First-principles data

bare Ru(0001), ordered monolayer of the sulfonic acid C4H10O3S (R-SO3H → RSO3* + ½ H2, R = butyl), 3.97 molecules per nm², 1 per cell by BEEF-vdW on rev-vdW-DF2 geometries (remark: this kind of calculation missed its lab check; such changes were mostly too negative) => work function shift ΔΦ on coating -2.69 eV
(0001)-oriented α-Al2O3 with a hydroxylated surface (15.3 bridging OH sites/nm²), ordered monolayer of the aminosilane C12H29NSi (O-H* + R-SiMe2(NMe2) → O-SiMe2R* + HNMe2, R = octyl), 2.56 molecules/nm², 2 per cell by r2SCAN+rVV10 on rev-vdW-DF2 geometries (remark: this kind of calculation missed its lab check; such changes were mostly too negative) => coating-induced work function change Δφ from the vacuum level shift under flat-band conditions 0.37 eV
bare Cu(100), ordered monolayer of the phosphonic acid C8H19O3P (R-PO(OH)2 → RPO3* + H2, R = octyl), 4.51 molecules per nm², 2 per cell by rev-vdW-DF2 (remark: this kind of calculation missed its lab check; such changes were mostly too negative) => work function shift ΔΦ on coating -0.04 eV
Mo(110) (clean surface), ordered monolayer of the amine C6H7N (R-NH2 → RNH2*, R = phenyl), 4.09 molecules/nm², 2 per cell by rev-vdW-DF2 (remark: this kind of calculation missed its lab check; such changes were mostly too negative) => work function shift ΔΦ on coating -1.88 eV
adsorbate-free monoclinic HfO2(-111) surface, ordered monolayer of the thiol C12H10S (R-SH → RS* + H*, R = biphenyl-4-yl, H* on a surface anion), 2.29 molecules/nm², 1 per cell by r2SCAN+rVV10 on rev-vdW-DF2 geometries (remark: this kind of calculation missed its lab check; such changes were mostly too negative) => coating-induced work function change Δφ from the vacuum level shift under flat-band conditions -0.63 eV
bare W(110), ordered monolayer of the sulfonic acid C10H5F17O3S (R-SO3H → RSO3* + ½ H2, R = 1H,1H,2H,2H-perfluorodecyl), 2.36 molecules per nm², 1 per cell by rev-vdW-DF2 (remark: this kind of calculation missed its lab check; such changes were mostly too negative) => work function shift ΔΦ on coating -1.74 eV
SiO2(0001) (α-quartz, 9.7 geminal SiOH/nm²), ordered monolayer of the silanetriol C2H8O3Si (O-H* + R-Si(OH)3 → O-Si(OH)2R* + H2O, R = ethyl), 3.25 molecules/nm², 2 per cell by BEEF-vdW on rev-vdW-DF2 geometries (remark: this kind of calculation missed its lab check; such changes were mostly too negative; the silanes aren't cross-linked) => coating-induced work function change Δφ from the vacuum level shift under flat-band conditions -0.91 eV
Co(0001) (clean surface), ordered monolayer of the carboxylic acid C13H26O2 (R-COOH → RCOO* + ½ H2, R = dodecyl), 5.44 molecules/nm², 2 per cell by rev-vdW-DF2 (remark: this kind of calculation missed its lab check; such changes were mostly too negative) => work function shift ΔΦ on coating -1.62 eV
bare monoclinic WO3(001), ordered monolayer of the alcohol C8H18O (R-OH → RO* + H*, R = octyl, H* on a surface anion), 3.69 molecules per nm², 2 per cell by rev-vdW-DF2 (remark: this kind of calculation missed its lab check; such changes were mostly too negative; protons moved, so the layer isn't quite the equation's product) => coating-induced work function change Δφ from the vacuum level shift under flat-band conditions -1.83 eV
pristine anatase TiO2(101), ordered monolayer of the phosphonic acid C18H39O3P (R-PO(OH)2 → RPO3H* + H*, R = octadecyl, H* on a surface anion), 3.45 molecules/nm², 2 per cell by rev-vdW-DF2 (remark: this kind of calculation missed its lab check; such changes were mostly too negative) => coating-induced work function change Δφ from the vacuum level shift under flat-band conditions -1.32 eV
bare Cu2O(111) surface, ordered monolayer of the thiol C8H18S (R-SH → RS* + H*, R = octyl, H* on a surface anion), 3.23 molecules/nm², 1 per cell by r2SCAN+rVV10 on rev-vdW-DF2 geometries (remark: this kind of calculation missed its lab check; such changes were mostly too negative; a non-stoichiometric surface may be more stable; includes a rearrangement of the surface) => coating-induced work function change Δφ from the vacuum level shift under flat-band conditions -1.28 eV
adsorbate-free monoclinic ZrO2(-111) surface, ordered monolayer of the sulfonic acid C12H26O3S (R-SO3H → RSO3* + H*, R = dodecyl, H* on a surface anion), 2.25 molecules/nm², 1 per cell by optB88-vdW on rev-vdW-DF2 geometries (remark: this kind of calculation missed its lab check; such changes were mostly too negative) => coating-induced work function change Δφ from the vacuum level shift under flat-band conditions -1.08 eV
Au(111) (clean surface), ordered monolayer of the carboxylic acid C13H26O2 (R-COOH → RCOO* + ½ H2, R = dodecyl), 3.92 molecules/nm², 2 per cell by optB88-vdW on rev-vdW-DF2 geometries (remark: this kind of calculation missed its lab check; such changes were mostly too negative; noisy by about 0.05 eV; without the herringbone reconstruction) => work function shift ΔΦ on coating -0.72 eV